Calculations on the (001) face of Au₂ScSi in Cmcm (3.5 Å thick) with DFT-PBEsol yield a WF of 4.66 eV.
With DFT-PBEsol, we obtain for H incorporated on the O sublattice (next to 1 Ni and 2 W) in nickel tungsten oxide in P2/c (with 12.5% hydrogen) (remark: not the ground state) a net spin magnetization integrated over the cell of 3 μ_B and a largest local magnetic moment (spin contribution) of 1.356 μ_B.
Calculations on V6IrRh3 in Amm2 with MACE-MPA-0 (machine-learned potential) yield an aggregate shear-wave velocity VS of 2.518 km s⁻¹ and a Debye characteristic temperature from elastic data of 352.4 K.
With MEAM (force field), we obtain for the neutral Mn self-interstitial in elemental manganese in P6₃/mmc (36 atoms per supercell, pure elements as reference) a formation enthalpy of 1.86 eV.
Calculations on ordered Mo₀.₅W₁.₅Sb₃ in Cm with DFT-PBEsol yield a calculated energy band gap of 0.00 eV.
With RS-DDH, we obtain for La3Cu3Sb4 in I-43d a calculated widest band gap in the vicinity of the Fermi level of 0.424 eV and a calculated HOMO-LUMO gap of 0.424 eV.
With HSE12s, we obtain for the (101̄1) face of Sc₄S in R3̄m (11.7 Å thick) a D(E) averaged from about 0.2 eV below to about 0.2 eV above EF of 0.698 states/eV per atom.
With DFT-PBEsol, we obtain for the (001) face of W₂Ca₂N₅ in C2/m (22.8 Å thick) a D(E) averaged from about 0.2 eV below to about 0.2 eV above EF of 0.267 states/eV per atom.
Calculations on CuBa in R3̄m with DFT-HSE06 (remark: doubtful: the average over energy may be far from the value at the Fermi level itself, and can even change the other way) yield a D(E) averaged from about 0.4 eV below to about 0.4 eV above EF of 0.638 states/eV per atom.
With DFT-HSE06, we obtain for Au incorporated on the Ni sublattice in CuAl2-type NiTa₂ (1 out of 8) a ΔE_sub of 0.85 eV.
With DFT-HSE06, we obtain for TiZr₄Hf₂Sc in P4/mmm a D(E) averaged from about 0.4 eV below to about 0.4 eV above EF of 1.128 states/eV per atom.
Calculations on ZrTiPd2Cu2Al2 in P-4m2 with optPBE-vdW yield a D(E) averaged from about 0.4 eV below to about 0.4 eV above EF of 0.462 states/eV per atom.